At the r2SCAN+U level, Bi2NiTiO6 (space group P21/c, #14) shows an EFG tensor eigenvalue Vzz for Bi of -13.6 ×10²¹ V/m², a η of the EFG at Bi of 0.29, a magnitude of CQ(Bi) of 139 MHz, a max. NQR freq. (Bi) of 23.0 MHz, an EFG tensor eigenvalue Vzz for Ni of -0.92 ×10²¹ V/m² and a η of the EFG at Ni of 0.32.
According to r2SCAN+rVV10, Sr4SbBr5 (space group Immm) has an EFG tensor eigenvalue Vzz for Sb of 7.09 ×10²¹ V/m², a η of the EFG at Sb of 0.43, a magnitude of CQ(Sb) of 93.1 MHz and a max. NQR freq. (Sb) of 27.0 MHz.
According to r2SCAN+rVV10, TlSrBr3 (space group P21/m, #11) has an EFG tensor eigenvalue Vzz for Tl of -4.60 ×10²¹ V/m², a η of the EFG at Tl of 0.85, an EFG tensor eigenvalue Vzz for Sr of 2.69 ×10²¹ V/m², a η of the EFG at Sr of 0.12, a magnitude of CQ(Sr) of 19.8 MHz and a max. NQR freq. (Sr) of 3.30 MHz.
According to r2SCAN+U, Ba2MnUO6 (space group Fm-3m) has an EFG tensor eigenvalue Vzz for Ba of 0.00 ×10²¹ V/m², an EFG tensor eigenvalue Vzz for Mn of 0.00 ×10²¹ V/m², an EFG tensor eigenvalue Vzz for U of 0.00 ×10²¹ V/m², an EFG tensor eigenvalue Vzz for O of 1.63 ×10²¹ V/m², a η of the EFG at O of 0.00 and a magnitude of CQ(O) of 1.01 MHz.
According to r2SCAN+rVV10, C11H13NO4 (space group P-1, #2) has an EFG tensor eigenvalue Vzz for N of -5.62 ×10²¹ V/m², a η of the EFG at N of 0.80, a magnitude of CQ(N) of 2.78 MHz and a max. NQR freq. (N) of 2.64 MHz.
According to r2SCAN meta-GGA, NiAu7Zn4 (space group P-1, #2) has an EFG tensor eigenvalue Vzz for Ni of 1.83 ×10²¹ V/m², a η of the EFG at Ni of 0.76, a magnitude of CQ(Ni) of 7.17 MHz and a max. NQR freq. (Ni) of 3.92 MHz.
At the r2SCAN meta-GGA level, Mn2PdPt (space group I4/mmm, #139) shows an EFG tensor eigenvalue Vzz for Mn of -1.48 ×10²¹ V/m², a η of the EFG at Mn of 0.00, a magnitude of CQ(Mn) of 11.8 MHz, a max. NQR freq. (Mn) of 3.54 MHz, an EFG tensor eigenvalue Vzz for Pd of 5.55 ×10²¹ V/m² and a η of the EFG at Pd of 0.00.
According to r2SCAN meta-GGA, SrPtZn2Al (space group Imm2, #44) has an EFG tensor eigenvalue Vzz for Sr of 4.49 ×10²¹ V/m², a η of the EFG at Sr of 0.34, a magnitude of CQ(Sr) of 33.1 MHz, a max. NQR freq. (Sr) of 5.46 MHz, an EFG tensor eigenvalue Vzz for Al of 1.80 ×10²¹ V/m² and a η of the EFG at Al of 0.06.
At the r2SCAN meta-GGA level, Sc4AuSnN (space group Cmcm, #63) shows an EFG tensor eigenvalue Vzz for Sn of -3.78 ×10²¹ V/m², a η of the EFG at Sn of 0.07, an EFG tensor eigenvalue Vzz for N of 2.14 ×10²¹ V/m², a η of the EFG at N of 0.09, a magnitude of CQ(N) of 1.06 MHz and a max. NQR freq. (N) of 0.815 MHz.
According to r2SCAN meta-GGA, V2RhPd (space group P4/mmm, #123) has an EFG tensor eigenvalue Vzz for V of 2.29 ×10²¹ V/m², a η of the EFG at V of 0.20, a magnitude of CQ(V) of 2.89 MHz, a max. NQR freq. (V) of 0.616 MHz, an EFG tensor eigenvalue Vzz for Rh of 2.33 ×10²¹ V/m² and a η of the EFG at Rh of 0.00.
At the r2SCAN+rVV10 level, Cs3Sn2Br7 (space group I4/mmm, #139) shows an EFG tensor eigenvalue Vzz for Sn of -0.40 ×10²¹ V/m² and a η of the EFG at Sn of 0.00.
At the r2SCAN meta-GGA level, LiYPtGe2 (space group I-4m2) shows an EFG tensor eigenvalue Vzz for Li of 0.02 ×10²¹ V/m², an EFG tensor eigenvalue Vzz for Y of 0.93 ×10²¹ V/m², a η of the EFG at Y of 0.00, an EFG tensor eigenvalue Vzz for Ge of 4.11 ×10²¹ V/m², a η of the EFG at Ge of 0.83 and a magnitude of CQ(Ge) of 19.5 MHz.
At the r2SCAN+rVV10 level, BaSrAs (space group P3m1, #156) shows an EFG tensor eigenvalue Vzz for Ba of -2.39 ×10²¹ V/m², a η of the EFG at Ba of 0.00, a magnitude of CQ(Ba) of 13.6 MHz, a max. NQR freq. (Ba) of 6.81 MHz, an EFG tensor eigenvalue Vzz for Sr of 1.68 ×10²¹ V/m² and a η of the EFG at Sr of 0.00.
According to r2SCAN meta-GGA, Y2GaSi (space group Amm2, #38) has an EFG tensor eigenvalue Vzz for Ga of -4.30 ×10²¹ V/m², a η of the EFG at Ga of 0.94, a magnitude of CQ(Ga) of 17.8 MHz, a max. NQR freq. (Ga) of 10.1 MHz, an EFG tensor eigenvalue Vzz for Si of -1.85 ×10²¹ V/m² and a η of the EFG at Si of 0.48.
According to r2SCAN meta-GGA, Li3PS4 (space group Pmn21) has an EFG tensor eigenvalue Vzz for P of -0.183 ×10²¹ V/m² and a η of the EFG at P of 0.47.
At the r2SCAN+U level, Cu2Ge3O8 (space group C2/m, #12) shows an EFG tensor eigenvalue Vzz for Cu of -23.5 ×10²¹ V/m², a η of the EFG at Cu of 0.01, a magnitude of CQ(Cu) of 125 MHz and a max. NQR freq. (Cu) of 62.5 MHz.